We ran hybrid DFT (HSE06) on In3Ga3Sb5As [Pm] and found that its density ρ is 5.275 g cm⁻³, its mean nearest-neighbour (NN) spacing is 2.644 Å, its a is 7.634 Å, its cell length b is 13.36 Å, its cell length c is 7.637 Å and its lattice angle β of the conventional cell is 90.83 degrees. When VScO3 [P63/mmc] is calculated with DFT (r2SCAN), the density ρ is 4.087 g cm⁻³, the mean nearest-neighbour (NN) spacing is 2.045 Å, the a is 3.361 Å, the cell length c is 11.95 Å and the average Sc-site bond length (5 nearest neighbors) is 2.007 Å. When V2PdAgS4 [P312] is calculated with DFT (r2SCAN), the density ρ is 5.593 g cm⁻³, the mean nearest-neighbour (NN) spacing is 2.328 Å, the a is 5.477 Å, the cell length c is 15.24 Å and the average Ag-site bond length (2 nearest neighbors) is 2.391 Å. We ran DFT-PBEsol on Fe2Co5Zn [I4/mmm] and found that its density ρ is 8.923 g cm⁻³, its mean nearest-neighbour (NN) spacing is 2.410 Å, its a is 3.975 Å, its cell length c is 11.11 Å and its average Co-site bond length (12 nearest neighbors) is 2.549 Å. We ran DFT-PBEsol on SrPtAu4 [P-6m2] and found that its density ρ is 14.70 g cm⁻³, its mean nearest-neighbour (NN) spacing is 2.837 Å, its a is 5.575 Å, its cell length c is 4.495 Å and its average distance from the Au site to the atoms in its nearest-neighbour shell is 2.774 Å. We ran r²SCAN+rVV10 on C10H8I2N2Ni [C2/c] and found that its density ρ is 2.796 g cm⁻³, its mean nearest-neighbour (NN) spacing is 1.291 Å, its a is 16.94 Å, its cell length b is 9.673 Å, its cell length c is 7.227 Å and its lattice angle β of the conventional cell is 109.9 degrees. We ran DFT (r2SCAN) on Y2Ir6B [Fm-3m] (biaxially strained by -1% in the (001) plane) and found that its density ρ is 16.33 g cm⁻³, its mean nearest-neighbour (NN) spacing is 2.281 Å, its min. B–1NN distance is 2.105 Å, its longest center-to-vertex distance in the B coordination polyhedron is 2.132 Å and its strain perpendicular to the (001) plane is 0.872 %. We ran DFT (r2SCAN) on PtPd6Cu [P4/mmm] and found that its density ρ is 12.74 g cm⁻³, its mean nearest-neighbour (NN) spacing is 2.717 Å, its a is 3.876 Å, its cell length c is 7.786 Å and its average Cu-site bond length (12 nearest neighbors) is 2.720 Å. When ordered Ga0.5In0.5As [Pmc21] is calculated with hybrid DFT (HSE06), the density ρ is 5.429 g cm⁻³, the mean nearest-neighbour (NN) spacing is 2.505 Å, the a is 4.145 Å, the cell length b is 7.216 Å, the cell length c is 6.838 Å and the average In-site bond length (4 nearest neighbors) is 2.629 Å. We ran DFT-PBEsol on PtFe15 [Pm-3m] (+1% uniaxial strain along [001]) and found that its density ρ is 9.442 g cm⁻³, its mean nearest-neighbour (NN) spacing is 2.424 Å, its min. Pt–1NN distance is 2.510 Å, its longest center-to-vertex distance in the Pt coordination polyhedron is 2.857 Å and its average lateral strain is -0.345 %. We ran DFT-PBEsol on Hg3AlSn4 [Cmmm] and found that its density ρ is 9.553 g cm⁻³, its mean nearest-neighbour (NN) spacing is 3.074 Å, its a is 4.542 Å, its cell length b is 4.980 Å, its cell length c is 16.96 Å and its average Hg-site bond length (12 nearest neighbors) is 3.284 Å. We ran DFT-PBEsol on V3WFe2 [P4/mmm] and found that its density ρ is 9.882 g cm⁻³, its mean nearest-neighbour (NN) spacing is 2.521 Å, its a is 2.949 Å, its cell length c is 8.663 Å and its average V-site bond length (14 nearest neighbors) is 2.705 Å.